Simulation summary

compound	space group	functional	remark	lowest optical phonon at the zone centre (negative if imaginary) [cm⁻¹]
rhombohedral AlB2Ga2P5	R3m	r²SCAN	-	67.74
orthorhombic FeMnNi	Imm2	GGA-PBEsol	doubtful	186.1